Calculated properties

Formula  Space group  Functional  Result
In₆Zr  No. 225  HSE06 hybrid DFT  bulk modulus K 59 GPa
RbMgBi  P4/nmm  HSE06 hybrid DFT  me* 0.09 m_0
Ag₄AlTa  No. 216  r2SCAN meta-GGA  density of states N(E) averaged over approximately EF ± 0.2 eV 1.094 states/eV per atom
Na2AgPO4  I-42m  r2SCAN meta-GGA  me* 0.47 m_0